{"compound": "Y2ScIrIn3Sn2", "space_group": "No. 38", "method": "DFT (r2SCAN)", "N(E) within ~0.2 eV of EF [states/eV per atom]": 0.273}
{"compound": "Mg8SeTe7", "space_group": "Fmm2", "system": "-1.5% biaxial strain in the (100) plane", "method": "DFT (r2SCAN)", "electron effective mass m* [mₑ]": 0.25}
{"compound": "Zr2PdAg3Al2", "space_group": "No. 156", "method": "r2SCAN+rVV10", "N(E) within ~0.2 eV of EF [states/eV per atom]": 0.465}
{"compound": "HfTiVN4", "space_group": "Cmc21", "method": "PBEsol+DMFT", "computed band gap Eg [eV]": 0.0}
{"compound": "ordered In0.5Al0.5Te", "space_group": "No. 166", "method": "optB88-vdW", "E_form [eV/atom]": -0.4}
{"compound": "Si5C3", "space_group": "No. 115", "method": "hybrid DFT (HSE06)", "computed band gap Eg [eV]": 0.0}
{"compound": "RbBr (rubidium bromide)", "space_group": "No. 160", "system": "on the lattice of RbCl", "method": "r2SCAN+D3(BJ)-ATM", "computed minimum direct band gap [eV]": 5.141, "measured": "unstrained RbBr (rocksalt, Fm-3m): band gap 7.4 eV"}
{"compound": "Cr4Al2SiC", "space_group": "No. 187", "method": "DFT (r2SCAN)", "remark": "doubtful", "atomic volume [Å3/atom]": 13}
{"compound": "Cs2CaSnO4", "space_group": "No. 10", "method": "DFT (r2SCAN)", "electron effective mass m* [mₑ]": 0.34}
{"compound": "C6H22Br4N2Sn", "space_group": "No. 2", "method": "rVV10", "remark": "without LO-TO splitting", "highest phonon wavenumber at q = 0 (without LO–TO splitting) [1/cm]": 3091}
{"compound": "VNiSi3", "space_group": "Cmmm", "method": "DFT (r2SCAN)", "N(E) within ~0.2 eV of EF [states/eV per atom]": 0.387, "spin polarization near the Fermi level [%]": 34.66, "maximum local spin moment [μB]": 2.037}
{"compound": "In6Te2S", "space_group": "No. 12", "method": "PET-OMat-S (machine-learned potential)", "Voigt–Reuss–Hill shear modulus [GPa]": 11.31, "aggregate Young's modulus Y (VRH) [GPa]": 28.03, "νH": 0.239, "longitudinal sound speed in the polycrystalline material [km s⁻¹]": 2.415, "isotropic aggregate VS [km s⁻¹]": 1.413, "θD from the mean sound velocity [K]": 147.2}
{"compound": "LaYNi4Ga2", "space_group": "No. 187", "method": "TPSS", "remark": "doubtful: it includes the strain energy of another functional's geometry", "E_form [eV/atom]": -0.5}
{"compound": "Hf4Zn2Cd5", "space_group": "No. 10", "method": "SevenNet-l3i5 (machine-learned potential)", "remark": "without LO-TO splitting", "highest phonon wavenumber at q = 0 (without LO–TO splitting) [1/cm]": 192}
{"compound": "MoWCoNi2Si4", "space_group": "No. 1", "method": "HSEsol+SOC", "N(E) within ~0.4 eV of EF [states/eV per atom]": 0.335}
{"compound": "La3Y2AlO9", "space_group": "No. 156", "method": "DFT (r2SCAN)", "electron effective mass m* [mₑ]": 0.87}